DFT results

Crystal & Case & Functional & Remark & Intensity-weighted band center in the harmonic approximation [1/cm] \\
\hline
alpha-cristobalite SiO₂ (101) surface carrying 4.9 × 10¹⁴ single silanols/cm² & band of the Si-O stretch of OH bonded to Si (mixed with the bend of OH bonded to Si; motion of the slab's own bonds; 6 modes per cell) at the reacting site before the step La-O-H* + HfCl4 → La-O-HfCl3* + HCl (earlier: LaCp3 binds at O-H and loses Cp as CpH, then H2O replaces the grafted group's Cp with OH, releasing CpH (twice)), lateral cell size 1.6 nm² & rev-vdW-DF2 & such values missed their lab check in r2SCAN+rVV10; other bonds also changed, which the equation doesn't show & 868 \\
amorphous Si3N4 with 4.3 NH2 and 4.3 NH per nm² & band of the scissor of NH2 bonded to Si (4 modes per cell) at the reacting site after the step N-H* + SiMe3(NMe2) → N-SiMe3* + HNMe2, 1.2 nm² cell & rev-vdW-DF2 & such values missed their lab check in r2SCAN+rVV10; one small patch, and a learned potential made the glass; the product may have lower forms & 1509 \\